formula; functional; remark; log10 of the site-normalized forward rate constant in s⁻¹ at unit coverages, 200 °C; log10 of the site-normalized forward rate constant in s⁻¹ at unit coverages, 300 °C; log10 of the site-normalized forward rate constant in s⁻¹ at unit coverages, 400 °C
Mo(CH3)I3* + H* → MoI3* + CH4* on Mo(110); harmonic transition-state theory on rev-vdW-DF2; "this method missed its lab check on barriers; the path may rise further; only an estimate, as no saddle converged"; 2.8; 4.7; 6.1